compound & space group & theory & remark & formation energy per atom [eV atom⁻¹] \\
\hline
Ca₃AsBr₃ & Pm3̄m, cubic & PET-OMat-S (machine-learned potential) & - & -1.9 \\
Ta₆Cd₃Ag & Amm2, orthorhombic & PET-MAD-S 1.6 (machine-learned potential) & - & 0.1 \\
LaIrSiO & P4/nmm, tetragonal & DFT-PBEsol & - & -1.9 \\
TaWRu₄Pt₂ & I4/mmm, tetragonal & DFT (LDA) & doubtful: it includes the strain energy of another functional's geometry & -0.3 \\
BaLi₂Te₂ & I4/mmm, tetragonal & DFT-PBEsol & - & -1.3 \\
BaIrGe₃ & I4mm, tetragonal & DFT-PBEsol & - & -0.6 \\
Mg₂Pd₃Sn & P3̄m1, trigonal & r²SCAN+D3(BJ)-ATM & - & -0.7 \\
Hf₂Nb₂CN₃ & Pmmm, orthorhombic & DFT-HSE06 & doubtful: it includes the strain energy of another functional's geometry & -1.3 \\
ZrTaMo₂ & Fm3̄m, cubic & DFT (LDA) & - & -0.1 \\
SrAlAgSn₂ & I4̄m2, tetragonal & PBEsol+D3(BJ) & - & -0.3 \\
Mg2CdZn2Te5 & R3m & DFT-PBEsol & - & -0.5 \\
LaAuGe₂ & R3̄m, rhombohedral & DFT-r2SCAN & - & -0.6 \\
HgRhF6 & R-3 & DFT-PBEsol & - & -1.5 \\
BeNa2I3Br & Cm & SevenNet-l3i5 (machine-learned potential) & - & -1.2 \\
Mg₃MnSe₂Te₂ & R3m, rhombohedral & DFT-PBEsol & not the ground state & -0.8 \\
Sr₂YInAg₂Se₆ & Cm, monoclinic & r²SCAN-L & doubtful: it includes the strain energy of another functional's geometry & -1.3 \\
Sc₂SnS₄ & C2/m, monoclinic & DFT-PBEsol & - & -1.5 \\
YInO₂S & P4mm, tetragonal & DFT-PBEsol & - & -2.2 \\
ZrNb3N4 & I4/mmm & DFT-PBEsol & - & -1.4 \\
Rb₄Li₂BiSb & Amm2, orthorhombic & r²SCAN+rVV10 & doubtful: it includes the strain energy of another functional's geometry & -0.6 \\
Ca₂CuZn₃ & R3̄m, rhombohedral & r²SCAN+SOC & - & -0.2 \\
CrNi₄ & I4/m, tetragonal & DFT-r2SCAN & doubtful: a missing or small moment may come from starting with too little spin, or none & 0.1 \\
In₅Ga₂Sb₇ & I4̄m2, tetragonal & PET-OMAD-S (machine-learned potential) & - & -0.1 \\
Al₃BP₃As & Pmm2, orthorhombic & BEEF-vdW & - & -0.4 \\
CsFeF₆ & R3̄m, rhombohedral & DFT-HSE06 & doubtful: two programs disagree under PBEsol & -2.2 \\
ZnCd3As8 & P-3m1 & r²SCAN+rVV10 & doubtful: it includes the strain energy of another functional's geometry & 0.1 \\
Cu₃PtGa₄ & P4/mmm, tetragonal & DFT-HSE06 & - & -0.2 \\
InGaB₃P₅ & Cm, monoclinic & r²SCAN+SOC & doubtful: it includes the strain energy of another functional's geometry & -0.2 \\
LiAuH₂ & R3̄m, rhombohedral & PBEsol+D3 & - & -0.3 \\
IrRhCuSi & F4̄3m, cubic & r²SCAN+SOC & - & -0.5 \\
SiSbSe₃ & R3̄, rhombohedral & PBEsol+D3(BJ) & - & -0.3 \\
Zn₂Be₃Te₅ & I4̄m2, tetragonal & r²SCAN+rVV10 & doubtful: it includes the strain energy of another functional's geometry & -0.5 \\